Calculated properties

crystal & system & method & remark & transition level above valence band of amorphous La2O3 (+2/+1) [eV] & transition level below conduction band of amorphous La2O3 (+2/+1) [eV] & transition level above valence band of amorphous SiO2 (+2/+1) [eV] & transition level below conduction band of amorphous SiO2 (+2/+1) [eV] & transition level above valence band of amorphous La2O3 (+1/0) [eV] & transition level below conduction band of amorphous La2O3 (+1/0) [eV] \\
\hline
O interstitial near the amorphous La$_2$O$_3$/amorphous SiO$_2$ interface & 5.3 Å from interface 1 in a-La$_2$O$_3$, coordinated by 3 La and 1 O in the +2 charge state and by 4 La in the -2 charge state & HSE06 & one site in one model; a metastable level; this method missed its lab check & 1.89 & 2.83 & 4.04 & 3.44 & 0.71 & 4.01 \\